{"compound": "cubic GaSb", "method": "PBE+D3(BJ)", "volume [A^3/atom]": 29.1}
{"compound": "PtPdSi", "space_group": "P-62m", "method": "PET-OMAD-S (machine-learned potential)", "volume [A^3/atom]": 14.2}
{"compound": "ordered Mg0.2Zn0.8O", "space_group": "C2/m, no. 12", "method": "r2SCAN meta-GGA", "volume [A^3/atom]": 9.6}
{"compound": "YGaO3", "space_group": "R-3c, no. 167", "method": "SevenNet-l3i5 (machine-learned potential)", "volume [A^3/atom]": 11.4}